PBEsol run on Al7PSb6 (I-4m2) finished: bulk modulus = 57 GPa
PBEsol run on SrSeO4 (I41/amd) finished: lowest optical phonon at the zone centre (negative if imaginary) = 61.62 cm⁻¹, mean lattice thermal conductivity at 300 K = 4.317 W/(m K), lattice thermal conductivity across the c axis at 300 K = 3.216 W/(m K), lattice thermal conductivity along the c axis at 300 K = 6.518 W/(m K), mean lattice thermal conductivity at 300 K with a single isotope of each element = 4.347 W/(m K)